Calculated properties

We ran ωB97X-D3(BJ) on gaseous Nb(NtBu)Br2⁻ (triplet, anion of: dibromo(tert-butylimido)niobium) and found that its Nb-N distance is 1.767 Å, its Nb-Br distance (center to ligand) is 2.573 Å, its Br-Nb-Br angle is 123 degrees and its Br-Nb-N angle is 119 degrees.
When the fourth transition state in the aqueous cleavage of the Nb-N bond of NbO(OH)2-NHNbO(OH)2 (a cluster model of the oxidised surface of a nitride of Nb) by H3PO4 (3 further explicit waters, etchant at 1 mol/L, a path on which the metal first binds the new group; at this point: Nb-N breaks) is calculated with B3LYP-D4/C-PCM, the Nb-N distance (bond to the leaving group) is 3.201 Å and the magnitude of the imaginary frequency is 66 cm-1.
We ran ωB97X-D3(BJ) on gaseous Nb(NH2)3⁻ (quartet, anion of: triamidoniobium) (remark: a ground state's spin is unsure) and found that its Nb-N distance (center to ligand) is 2.084 Å and its N-Nb-N angle is 120 degrees.
When gaseous Nb(NtBu)Cl⁺ (doublet, cation of: (tert-butylimido)chloroniobium) is calculated with ωB97X-D3(BJ), the Nb-N distance is 1.692 Å, the Nb-Cl distance is 2.234 Å and the Cl-Nb-N angle is 105 degrees.
When gaseous Nb(NH2)⁻ (quartet, anion of: amidoniobium) is calculated with ωB97X-D3(BJ), the Nb-N distance is 2.008 Å.
We ran B3LYP-D4/C-PCM on the first transition state in the aqueous cleavage of the Nb-N bond of NbO(OH)2-NHNbO(OH)2 (a cluster model of the oxidised surface of a nitride of Nb) by HF with H3O⁺ (3 further explicit waters, etchant at 1 mol/L, its parts already together, a path on which the metal first binds the new group; at this point: Nb-F forms and H transfer) and found that its Nb-N distance (bond to the leaving group) is 2.193 Å, its magnitude of the imaginary frequency is 75 cm-1, its Nb-F distance (forming bond) is 2.830 Å and its angle between the forming bond and the bond to the leaving group is 88 degrees.